DFT results

Na2GeSeTe in P21/m by r2SCAN (remark: without LO-TO splitting) => highest-frequency Γ mode without LO–TO splitting 264 cm^-1
YSc2InN4 in Pmmm by PBEsol => m_e* 0.27 m_0
cubic double perovskite strontium aluminum niobate by LDA => heat of formation -3.43 eV/atom
aluminum(II) oxide (AlO) in I4/mmm, no. 139 by OFR2 => volume 12.8 Å³/atom